tetragonal ErMgSn (space group I4/mmm, #139) was studied in DFT-r2SCAN, where its field gradient Vzz (Mg) equals 0.47 ×10²¹ V/m², its field gradient's asymmetry (Mg) equals 0.15, its quadrupole coupling size (Mg) equals 2.28 MHz, its highest NQR line (Mg) equals 0.682 MHz, its field gradient Vzz (Sn) equals 6.49 ×10²¹ V/m² and its field gradient's asymmetry (Sn) equals 0.00. tetragonal Zr₆MoZn (space group I4/mmm, #139) was studied in DFT-r2SCAN, where its width of hyperbolic range equals 0.00 eV and its mean interband ε2 from 800 to 2500 nm equals 54.